Simulation summary

At the DFT (LDA) level, a (001) film of WNiSi (about 10 Å thick (on the ordered crystal's own axes), with Mo for the outermost W) shows a theoretical bandgap of 0.00 eV.
According to DFT-PBEsol, the (100) facet of orthorhombic CdHg2SSe2 (space group Cmc21) (slab thickness = 6.4 Å) has an E_vac − E_CBM of 4.35 eV.